hybrid DFT (HSE06) run on La2RhSn4 in Amm2, (010) surface, 11.5 Å film (remark: doubtful: it includes the strain energy of another functional's geometry) finished: specific surface energy = 1.15 J/m²
DFT (LDA) run on orthorhombic Mo3VSe8 (molybdenum vanadium selenide) in Pmm2, neutral point defect Vac_Se (site 2 of 4), 24-atom cell finished: density of states within about 0.4 eV of the Fermi energy = 0.340 states/eV per atom, total magnetization of the cell = 0.000 μ_B, maximum site-projected spin moment = 0.000 μ_B
N12-SX run on monoclinic YScGa2N4 (yttrium scandium gallium nitride) in P2/m, neutral point defect N_Sc, 32-atom cell finished: calculated maximum gap around the Fermi energy = 2.624 eV, calculated electronic gap between occupied and empty levels = 2.624 eV
PBEsol+D3(BJ) run on tetragonal Ag2BeGeSe4 in I-4, point defect As_Se, 1 in 16 finished: calculated maximum gap around the Fermi energy = 0.390 eV, calculated electronic gap between occupied and empty levels = 0.000 eV
PBEsol+DMFT run on antiperovskite InNi3N finished: maximum dynamically screened moment of a d shell in the paramagnetic state = 0.026 μ_B, largest instantaneous d-electron local moment = 1.016 μ_B
DFT (r2SCAN) run on tetragonal intermetallic MgZn2Al2(1 0 0) in I4/mmm, 11.6 Å film (remark: doubtful) finished: density of states within about 0.2 eV of the Fermi energy = 0.365 states/eV per atom
hybrid DFT (HSE06) run on triclinic US2O9 in P-1, point defect N_O (site 2 of 9), 2.78% N finished: calculated electronic gap between occupied and empty levels = 2.845 eV, total magnetization of the cell = 1 μ_B, maximum site-projected spin moment = 0.575 μ_B
DFT (r2SCAN) run on HfPd2Ag in P4/mmm, (110) surface, 9.6 Å film finished: mean nearest-neighbor separation = 2.705 Å, film thickness t from the outermost nuclear positions = 7.575 Å, shortest interatomic distance d_min = 2.658 Å
hybrid DFT (HSE06) run on DyPdBi in F-43m, Ag substituting for Pd, 1 in 8 (remark: doubtful: it includes the strain energy of another functional's geometry) finished: ΔE_sub = -9.96 eV
rev-vdW-DF2 run on trigonal Hf3S4Te2 in P3m1, neutral point defect V_Hf (site 2 of 3), 36-atom cell (remark: doubtful: the cell, or its vacuum, may be too small for this result) finished: density of states within about 0.4 eV of the Fermi energy = 0.209 states/eV per atom
DFT (r2SCAN) run on orthorhombic iron monoaluminide (FeAl) in Imma, (1 1 0) facet, 9.6 Å film finished: density of states within about 0.2 eV of the Fermi energy = 0.544 states/eV per atom, degree of spin polarisation around EF = -33.31 %, maximum site-projected spin moment = 2.942 μ_B
DFT (LDA) run on monoclinic intermetallic ZnAl3(0 1 0) in C2/m, 8.4 Å film finished: density of states within about 0.2 eV of the Fermi energy = 0.419 states/eV per atom
hybrid DFT (HSE06) run on Hf2NbPd9 in P4/mmm, Ti substituting for Hf, 1 in 4 finished: ΔE_sub = 0.44 eV
r²SCAN+SOC run on monoclinic SnZnPSb in Cc finished: hole eff. mass (directional harmonic avg.) = 0.093 m₀
r²SCAN+rVV10+SOC run on hexagonal BaCaS2 (barium calcium sulfide) in P6_3/mmc, (11-20) facet, 8.3 Å film finished: specific surface energy = 0.83 J/m²
DFT (PBEsol) run on Pb4SnS4Se in Cm finished: G_Hill = 31.58 GPa, Hill Young's modulus EH = 80.17 GPa, VRH Poisson's ratio = 0.269, longitudinal acoustic velocity (polycrystalline average) = 3.668 km s⁻¹, polycrystalline shear wave velocity = 2.061 km s⁻¹, Debye temperature from elastic wave velocities = 231.1 K